First-principles data

crystal	space group	theory	remark	ΔHf [eV per atom]
Al2B3N4As	Imm2	HSE06	doubtful: it includes the strain energy of another functional's geometry	-0.65
BaB2GeO6	R-3	PBEsol	-	-2.48
Ti4PAsBiSb	P2/m	MACE-MPA-0 (machine-learned potential)	-	-0.67
TlPbTeI	R3m	rSCAN	-	-0.64
ZrTiSi	I4/mmm	r2SCAN	-	-0.81
Ga2Al2BSb5	R3m	HSE06	-	-0.03
Sr2SnGaSi	Pm	PBEsol+D3	-	-0.54
KBaHf2O6	Fm-3m	PBEsol	-	-2.98
CaLaIrGa	Amm2	BLYP	-	-0.74
OsTlOCl4	C2/m	SCAN+rVV10	-	-0.90
InBiTe2	C2/m	LDA	doubtful: it includes the strain energy of another functional's geometry	-0.10
NbNiSn	P63/mmc	r2SCAN-L	doubtful: it includes the strain energy of another functional's geometry	-0.15
chalcopyrite CuAlSe2	I-42d	HSE06+D3(BJ)	doubtful: it includes the strain energy of another functional's geometry	-0.75
YAu5	P4/mmm	r2SCAN	-	-0.44
Hf2Nb2CN3	Pmmm	OFR2	doubtful: it includes the strain energy of another functional's geometry	-1.48
TiHfSi2	Pmc21	r2SCAN	-	-0.81